First-principles data

DFT (PBEsol) gives HgAl2 (Fm-3m) (on the lattice of AuAl2) a lowest zone-center optical phonon frequency (negative if imaginary) of 250.7 cm⁻¹. DFT (PBEsol) gives Cd3SeTe2 (P-3m1) a lowest zone-center optical phonon frequency (negative if imaginary) of 19.83 cm⁻¹. rVV10 predicts that Sn₃TeSe₅ (P3m1, #156) has a lowest zone-center optical phonon frequency (negative if imaginary) of 17.99 cm⁻¹. DFT (PBEsol) predicts that RbKMgH₄ (I4mm, #107) has a lowest zone-center optical phonon frequency (negative if imaginary) of 94.81 cm⁻¹, a mean clamped-ion dielectric constant of 3.348, a directionally averaged long-wavelength refractive index of 1.830 and an optical birefringence (extraordinary minus ordinary) of -0.040. PET-OMat-S (machine-learned potential) gives Mg3ZnIn2 (P4/mmm) (remark: doubtful: it relaxed to a cell whose proportions differ from the given one's by over 8%) a lowest zone-center optical phonon frequency (negative if imaginary) of 46.23 cm⁻¹. DFT (PBEsol) predicts that CdHgBe₂Te₄ (P3m1, #156) has a lowest zone-center optical phonon frequency (negative if imaginary) of 18.82 cm⁻¹. SOGGA gives MgAl₂Se₄ (I-4, #82) a lowest zone-center optical phonon frequency (negative if imaginary) of 77.86 cm⁻¹, a mean clamped-ion dielectric constant of 5.840, a directionally averaged long-wavelength refractive index of 2.417 and an optical birefringence (extraordinary minus ordinary) of 0.036. MACE-MPA-0 (machine-learned potential) gives SrPd₂Ga (R-3m, #166) a lowest zone-center optical phonon frequency (negative if imaginary) of 69.05 cm⁻¹. DFT (r2SCAN) gives MgZnIn₄O₈ (R3m, #160) a lowest zone-center optical phonon frequency (negative if imaginary) of 93.96 cm⁻¹, an average lattice thermal conductivity at room temperature of 15.03 W m⁻¹ K⁻¹, an in-plane (⊥ c) lattice thermal conductivity at room temperature of 15.77 W m⁻¹ K⁻¹, a c-axis phonon thermal conductivity κph at room temperature of 13.57 W m⁻¹ K⁻¹ and an orientation-averaged phonon thermal conductivity at room temperature for isotopically pure material of 15.11 W m⁻¹ K⁻¹. PET-OMat-S (machine-learned potential) gives HfPt₂Ag (I4/mmm, #139) a lowest zone-center optical phonon frequency (negative if imaginary) of 108.1 cm⁻¹. PET-MAD-S 1.6 (machine-learned potential) predicts that RbSnSb (R3m) has a lowest zone-center optical phonon frequency (negative if imaginary) of 68.70 cm⁻¹, an average lattice thermal conductivity at room temperature of 3.149 W m⁻¹ K⁻¹, an in-plane (⊥ c) lattice thermal conductivity at room temperature of 3.620 W m⁻¹ K⁻¹, a c-axis phonon thermal conductivity κph at room temperature of 2.208 W m⁻¹ K⁻¹ and an orientation-averaged phonon thermal conductivity at room temperature for isotopically pure material of 3.205 W m⁻¹ K⁻¹. GFN1-xTB (tight binding) predicts that Pb4SSe2Te (P4/mmm) (+0.5% biaxial strain in the (001) plane) has a lowest zone-center optical phonon frequency (negative if imaginary) of -152.8 cm⁻¹. DFT (r2SCAN) gives ZrRh₂Ni (P4/mmm, #123) a lowest zone-center optical phonon frequency (negative if imaginary) of 153.7 cm⁻¹. DFT (LDA) predicts that CaCu2SiS4 (I-42m) has a lowest zone-center optical phonon frequency (negative if imaginary) of 52.53 cm⁻¹. DFT (PBEsol) gives Ba₃In₂O₆ (I4/mmm, #139) ([110] axis strained uniaxially by +1%) a lowest zone-center optical phonon frequency (negative if imaginary) of 52.03 cm⁻¹, a mean clamped-ion dielectric constant of 4.823 and a directionally averaged long-wavelength refractive index of 2.196. DFT (r2SCAN) predicts that In₄Ga₃P₃As₄ (R3m, #160) ([0001] axis strained uniaxially by -3%) has a lowest zone-center optical phonon frequency (negative if imaginary) of 30.57 cm⁻¹. hybrid DFT (HSE06) gives Al2In2PAsSb2 (Fmm2) (+1% uniaxial strain along [100]) a lowest zone-center optical phonon frequency (negative if imaginary) of 65.03 cm⁻¹. DFT (PBEsol) gives In₃GaS₃Se₃ (R3, #146) (-3% biaxial strain parallel to (0001), zero out-of-plane strain) a lowest zone-center optical phonon frequency (negative if imaginary) of 45.59 cm⁻¹. DFT (PBEsol) gives LaMnSi (P4/nmm, #129) a lowest zone-center optical phonon frequency (negative if imaginary) of 86.01 cm⁻¹. hybrid DFT (HSE06) predicts that Ni3Zn2Al (Cmmm) has a lowest zone-center optical phonon frequency (negative if imaginary) of 141.9 cm⁻¹. DFT (r2SCAN) gives NaCl₂ (I4/mmm, #139) a lowest zone-center optical phonon frequency (negative if imaginary) of 28.09 cm⁻¹, a mean clamped-ion dielectric constant of 2.603, a directionally averaged long-wavelength refractive index of 1.613 and an optical birefringence (extraordinary minus ordinary) of 0.433. vdW-DF-cx predicts that RhSn₂ (I4/mcm, #140) has a lowest zone-center optical phonon frequency (negative if imaginary) of 89.11 cm⁻¹. PET-OMat-S (machine-learned potential) predicts that Ag₂HgSnS₂Se₂ (Fmm2, #42) has a lowest zone-center optical phonon frequency (negative if imaginary) of 25.32 cm⁻¹, an average lattice thermal conductivity at room temperature of 0.724 W m⁻¹ K⁻¹ and an orientation-averaged phonon thermal conductivity at room temperature for isotopically pure material of 0.726 W m⁻¹ K⁻¹. DFT (r2SCAN) predicts that Zr₄Hf₃TiGe₄ (I-42m, #121) has a lowest zone-center optical phonon frequency (negative if imaginary) of 71.06 cm⁻¹. DFT (r2SCAN) gives PtAu₄ (I4/m, #87) a lowest zone-center optical phonon frequency (negative if imaginary) of 74.63 cm⁻¹. DFT (r2SCAN) gives AgPS (Pnma, #62) (+1.2% (001) biaxial strain) a lowest zone-center optical phonon frequency (negative if imaginary) of 18.50 cm⁻¹. hybrid DFT (HSE06) predicts that AlW₃ (P4/mmm, #123) has a lowest zone-center optical phonon frequency (negative if imaginary) of 86.28 cm⁻¹. DFT (PBEsol) predicts that TiNbSi₄C₆ (Pmm2, #25) has a lowest zone-center optical phonon frequency (negative if imaginary) of 98.57 cm⁻¹. DFT (PBEsol) gives Mg2BN2I (C2/c) a lowest zone-center optical phonon frequency (negative if imaginary) of 56.39 cm⁻¹, a mean clamped-ion dielectric constant of 4.442 and a directionally averaged long-wavelength refractive index of 2.107. DFT (r2SCAN) predicts that D03 Fe₃Ga has a lowest zone-center optical phonon frequency (negative if imaginary) of 182.1 cm⁻¹. MACE-MPA-0 (machine-learned potential) gives CdAl₂SeTe₃ (P1, #1) a lowest zone-center optical phonon frequency (negative if imaginary) of 51.75 cm⁻¹. DFT (r2SCAN) gives Cu₂ZrSTe₂ (C2/m, #12) a lowest zone-center optical phonon frequency (negative if imaginary) of 40.91 cm⁻¹, an average lattice thermal conductivity at room temperature of 2.935 W m⁻¹ K⁻¹ and an orientation-averaged phonon thermal conductivity at room temperature for isotopically pure material of 2.952 W m⁻¹ K⁻¹.